Simulation summary

Calculations on a tungsten substitutional on hafnium neighboring a silicon substitutional on hafnium in monoclinic hafnium oxide (charge -1, spin 1/2, about C1 symmetry, nucleus: O with 1 Si at 1.68 Å and 2 Hf at 2.10 to 2.18 Å, 3.75 Å from the atom with the most spin) with r²SCAN on HSE06 geometries (remark: may be spin-contaminated) yield a quadrupole coupling eQVzz/h of ¹⁷O of -2.79 MHz and a net spin on the atom (in its Voronoi cell) of -0.048 electrons.